First-principles data

At the HSE06 level, a neutral Te vacancy in Ag2ZnSiTe4 (I-42m) (32-atom cell, from the pure elements) (remark: doubtful: it includes the strain energy of another functional's geometry) shows a ΔEf of 2.21 eV. According to mBEEF, a neutral In-site vacancy in Ag₅AuIn₂ (Pbam) (32-atom supercell, elemental reference states) (remark: doubtful: it includes the strain energy of another functional's geometry) has a ΔEf of 0.81 eV. According to PBEsol, neutral C at an interstitial site in Mo₂N₃ (Cm) (30-atom simulation cell, N-rich chemical potentials) has a ΔEf of 3.11 eV. According to HSE06, a neutral Sr-site vacancy in Ge₃NiSr (I4mm) (25-atom supercell, elemental reference states) (remark: doubtful: it includes the strain energy of another functional's geometry) has a ΔEf of 3.18 eV. According to r2SCAN, a neutral Zn-site vacancy in Co₂V₂Zn (P4/mbm) (30-atom supercell, elemental reference states) has a ΔEf of 2.19 eV. At the r2SCAN level, a neutral Ga-on-Sc antisite in Sc3GaO (Pm-3m) (40-atom cell, from the pure elements) shows a ΔEf of 2.09 eV. At the r2SCAN level, a neutral Pt-on-Fe antisite (next to 12 Fe and 2 Pt) in Fe₈Pt (I4/mmm) (27-atom simulation cell, Fe-rich chemical potentials) shows a ΔEf of 0.91 eV. At the OFR2 level, a neutral Se-on-Te antisite (site 1 of 4) in HfSe₂Te₂Zr (Pm) (24-atom supercell, elemental reference states) (remark: doubtful: it includes the strain energy of another functional's geometry) shows a ΔEf of -0.70 eV. At the HSE06 level, a neutral P vacancy (site 1 of 3) in Al7P3As3Sb (Imm2) (28-atom cell, from the pure elements) (remark: doubtful: it includes the strain energy of another functional's geometry) shows a ΔEf of 4.30 eV. At the PET-OMAD-S (machine-learned potential) level, a neutral Ga-site vacancy in ordered Sc₃In₀.₅Ga₀.₅ (P4/mmm) (32-atom supercell, elemental reference states) shows a ΔEf of 3.45 eV. At the PBEsol level, a neutral Si-site vacancy (next to 6 Ni, 1 Ru and 6 Si) in Ni₃RuSi₄ (R3) (32-atom supercell, elemental reference states) shows a ΔEf of 0.64 eV. According to vdW-DF2, a neutral W-on-Co antisite in CoPtW (Imm2) (27-atom supercell, elemental reference states) (remark: doubtful: it includes the strain energy of another functional's geometry) has a ΔEf of 2.38 eV. According to r2SCAN+SOC, a neutral In-on-Zn antisite (site 3 of 3) in InZn₁₂ (C2/m) (26-atom simulation cell, In-rich chemical potentials) (remark: doubtful: it includes the strain energy of another functional's geometry) has a ΔEf of 0.28 eV. At the r2SCAN+SOC level, a neutral Ca-site vacancy (13-fold site) in AgCa₃Pd₂ (P4/mmm) (24-atom supercell, elemental reference states) (remark: doubtful: it includes the strain energy of another functional's geometry) shows a ΔEf of 2.02 eV. According to PBEsol, a neutral O interstitial in BeH2 (I-42d) (48-atom cell, from the pure elements) has a ΔEf of -3.95 eV. At the OFR2 level, the neutral Ni self-interstitial in Ni₂RhSc₄ (R-3m) (28-atom supercell, elemental reference states) (remark: doubtful: it includes the strain energy of another functional's geometry) shows a ΔEf of -1.10 eV. At the SCAN+rVV10 level, a neutral O-site vacancy (site 4 of 4) in ordered Ta₀.₅Nb₀.₅O₂ (I4₁) (24-atom supercell, elemental reference states) (remark: doubtful: it includes the strain energy of another functional's geometry) shows a ΔEf of 6.52 eV. At the r2SCAN level, the neutral Si self-interstitial in Al₃AuSi₂Y₃ (P31m) (27-atom supercell, elemental reference states) shows a ΔEf of 3.13 eV. According to MACE-MPA-0 (machine-learned potential), a neutral Nb-site vacancy (site 2 of 3) in C₃Nb₃TaV₂ (P3m1) (36-atom supercell, elemental reference states) has a ΔEf of 4.18 eV. According to PET-OMat-S (machine-learned potential), a neutral Mg-site vacancy (site 2 of 2) in Mg₃MoN₄ (C2/m) (48-atom supercell, elemental reference states) has a ΔEf of 5.08 eV. According to LAK, a neutral Sb-site vacancy (next to 4 In) in GaIn₅Sb₆ (P2) (24-atom supercell, elemental reference states) (remark: doubtful: it includes the strain energy of another functional's geometry) has a ΔEf of 2.08 eV. At the r2SCAN+D4 level, neutral H at an interstitial site in ordered AlAs₀.₇₅Sb₀.₂₅ (I2₁2₁2₁) (32-atom supercell, elemental reference states) (remark: doubtful) shows a ΔEf of 1.97 eV. At the HSE06 level, a neutral Pt-site vacancy in Nb₂NiPt (P4/mmm) (32-atom supercell, elemental reference states) (remark: doubtful: it includes the strain energy of another functional's geometry) shows a ΔEf of 4.26 eV. According to SCAN+rVV10, a neutral Al-site vacancy in AlMg₄NbO₈ (F-43m) (56-atom supercell, elemental reference states) (remark: doubtful: it includes the strain energy of another functional's geometry) has a ΔEf of 13.42 eV. According to HSE06, a neutral C-site vacancy (site 1 of 2) in CN₂Nb₂Ta (P3m1) (48-atom supercell, elemental reference states) (remark: doubtful: it includes the strain energy of another functional's geometry) has a ΔEf of 1.78 eV. At the LAK level, a neutral Ge-on-Si antisite in C₃Ge₃Si₂ (Fmm2) (64-atom supercell, elemental reference states) (remark: doubtful: it includes the strain energy of another functional's geometry) shows a ΔEf of 0.97 eV. At the r2SCAN level, a neutral Cr-on-Ga antisite in Cr₄GaNb (F-43m) (24-atom supercell, elemental reference states) shows a ΔEf of 0.95 eV. According to r2SCAN+rVV10, a neutral Co-on-Al antisite (next to 6 Al, 2 Co, 4 Ni and 2 Rh) in RhCoNi4Al6 (Pmm2) (24-atom cell, from the pure elements) (remark: doubtful: it includes the strain energy of another functional's geometry) has a ΔEf of 1.66 eV. At the r2SCAN+rVV10 level, a neutral Se-site vacancy in CuMnSe₂Tl (I-4m2) (25-atom supercell, elemental reference states) (remark: not the ground state; doubtful: it includes the strain energy of another functional's geometry) shows a ΔEf of 3.29 eV. At the r2SCAN+rVV10 level, a neutral Rb vacancy (10-fold site) in Rb5CoTeO2 (P4/mmm) (36-atom cell, from the pure elements) shows a ΔEf of 1.21 eV. At the HSE06+D3(BJ) level, a neutral Pt-on-Zr antisite in PtS₆Zr₂ (P-3m1) (36-atom supercell, elemental reference states) (remark: doubtful: it includes the strain energy of another functional's geometry) shows a ΔEf of 5.18 eV. According to PET-OMat-S (machine-learned potential), a neutral Si-on-Sn antisite (site 4 of 5) in ordered Sn₀.₅Ge₀.₄Si₀.₁ (Cm) (30-atom supercell, elemental reference states) has a ΔEf of 0.29 eV.